{"compound": "amorphous SiO2 surface with 4.1 OH groups per nm²", "system": "loss peak (mostly the O-H stretch of hydrogen-bonded OH bonded to Si) in the infrared difference spectrum (after less before, reacting groups only, field normal to the surface, 20 cm-1 line width) of the step O-H* + SiMe3(OMe) → O-SiMe2(OMe)* + CH4, 1.5 nm² cell", "method": "r2SCAN+rVV10", "remark": "not checked against measurements; one small patch, and a learned potential made the glass; the product may have lower forms", "IR band strength lost per cell, taken as that of one line with the same peak amplitude [km/mol]": 30}
{"compound": "hydroxylated monoclinic HfO2(-111) with terminal and bridging OH densities of 2.3 and 2.3 nm⁻² respectively", "system": "loss peak (mostly the O-H stretch of hydrogen-bonded OH bonded to two Hf) in the infrared difference spectrum (after less before, reacting groups only, field normal to the surface, 20 cm-1 line width) of the step O-H* + InMe3 → O-InMe2* + CH4, 1.3 nm² cell", "method": "r2SCAN+rVV10", "remark": "not checked against measurements; noisy force constants; the product may have lower forms", "IR band strength lost per cell, taken as that of one line with the same peak amplitude [km/mol]": 37}